Calculated properties

Calculations on the band of the Si-O stretch of OH bonded to Si (mixed with the bend of OH bonded to Si; motion of the slab's own bonds; the lower in wavenumber of 2 such; 2 modes per cell) at the reacting site before the step O-H* + Hf(NMe2)4 → O-Hf(NMe2)3* + HNMe2 on Si0.5Ge0.5(100) with OH bonded to each dimer's Si and H bonded to its Ge, alternating from side to side along the dimer row (simulation cell of 1.2 nm²) with GGA-PBEsol (remark: not checked against measurements; one random arrangement of the alloy; rough, from few k-points) yield an infrared intensity (per cell, summed over both in-plane directions) of 290 km/mol.
With PBE0-D3(BJ)/SMD//B3LYP-D4, we obtain for the aqueous oxidation of the Si-Si bond of SiH(OSiH3)2-SiH3 (a cluster model of silicon's native oxide) by H2O2 with NH3 (3 further explicit waters, etchant at 1 mol/L, its parts already together, multistep oxidation) (remark: this method missed its lab check; the change with temperature is unreliable; rough, as its top isn't a saddle) a log10 of the Eyring rate per bond in s⁻¹ (80 °C, 1 mol/L of preassociated etchant) of 2.8.
Calculations on a shorted capacitor of polar (Pca21) Hf0.5Zr0.5O2 (001) between Mo(110) electrodes (8 cation planes thick, ordered alloy, bcc Mo strained to fit the film, abrupt single-domain model, polarization counted from cubic fluorite, with 1/6 O added for each outermost cation at its top interface, at the bottom electrode) with r2SCAN+rVV10 (remark: this method missed its lab check; includes any change in the interface's bonding) yield a change in the electron barrier on polarization switching (pointing away from the electrode minus toward it) of -0.02 eV and an effective screening length of -0.002 Å.
With G0W0@ωB97X-D3(BJ)//ωB97X-D3(BJ), we obtain for gaseous SiMe2(NHMe) (name: dimethyl(methylamido)silicon) (remark: not checked against measurements) a binding energy of occupied level 1 (counted from the highest, with levels of like energy grouped) of 6.9 eV, a binding energy of occupied level 2 (counted from the highest, with levels of like energy grouped) of 9.3 eV, a binding energy of occupied level 3 (counted from the highest, with levels of like energy grouped) of 10.0 eV, a binding energy of occupied level 4 (counted from the highest, with levels of like energy grouped) of 10.9 eV, a binding energy of occupied level 5 (counted from the highest, with levels of like energy grouped) of 11.2 eV and a binding energy of occupied level 6 (counted from the highest, with levels of like energy grouped) of 12.1 eV.